DFT results

According to DFT-r2SCAN, Y3Li4Si4 (Immm, no. 71) has a width of the hyperbolic range of photon energy of 0.00 eV, a chroma C* of 3, a lightness L* of 74, a redness a* of 3, a yellowness b* of 1 and a least plasma energy over polarisations of 2.09 eV.

According to r2SCAN+rVV10, BeCaAs2 (P4/nmm, no. 129) has a width of the hyperbolic range of photon energy of 1.69 eV, a chroma C* of 17, a lightness L* of 61, a redness a* of 15, a yellowness b* of 9 and a least plasma energy over polarisations of 0.48 eV.

According to DFT-r2SCAN, Ni4YBaP4 (P4/mmm, no. 123) has a width of the hyperbolic range of photon energy of 0.00 eV, a chroma C* of 8, a lightness L* of 71, a redness a* of -6, a yellowness b* of 6 and a least plasma energy over polarisations of 2.67 eV.

At the DFT-r2SCAN level, AlB2-type USi2 shows a width of the hyperbolic range of photon energy of 0.00 eV, a chroma C* of 3, a lightness L* of 78, a redness a* of 1, a yellowness b* of 3 and a least plasma energy over polarisations of 2.70 eV.